According to PBE+U, Eu2MgB2O6 (R-3m) has a formation energy from the elements of -3.1 eV/atom.
According to PBEsol, RbNaBeF4 (P63) has a formation energy from the elements of -3.0 eV/atom.
At the MACE-MPA-0 (machine-learned potential) level, SnSiO4 (I4_1md) shows a formation energy from the elements of -2.2 eV/atom.
At the AM05 level, RuCoPtSi6 (Imm2) (remark: doubtful: it includes the strain energy of another functional's geometry) shows a formation energy from the elements of -0.5 eV/atom.
At the r2SCAN level, germanium monosulfide (GeS) (P6_3/mmc) shows a formation energy from the elements of 0.0 eV/atom. Measurements on GeS (orthorhombic, Pnma) find a formation enthalpy of -69 kJ/mol.
According to PBEsol, NbWCo4 (F-43m) has a formation energy from the elements of -0.1 eV/atom.
At the PBE level, Pb6CdZnSe8 (P2/m) shows a formation energy from the elements of -0.5 eV/atom.
At the PBE level, BaSrZr2O6 (P4/mmm) shows a formation energy from the elements of -3.3 eV/atom.
According to PBEsol, Zn2In2O5 (P6_3/mmc) has a formation energy from the elements of -1.5 eV/atom.
At the r2SCAN+rVV10 level, SnGeTe2 (P4mm) shows a formation energy from the elements of 0.1 eV/atom.
According to PET-MAD-S 1.6 (machine-learned potential), GeBiSbTe4 (I-4m2) has a formation energy from the elements of 0.0 eV/atom.
According to LDA, PtRu6CuAl8 (Pmmm) has a formation energy from the elements of -0.7 eV/atom.
According to r2SCAN, K4PbTe3 (I4/mcm) has a formation energy from the elements of -1.0 eV/atom.
According to PW91, Sb2NAs (P-4m2) has a formation energy from the elements of 0.6 eV/atom.
According to MACE-MPA-0 (machine-learned potential), AlNbC2 (P-6m2) has a formation energy from the elements of 0.0 eV/atom.
At the PBE level, ZrSiCSn (P3m1) shows a formation energy from the elements of 0.5 eV/atom.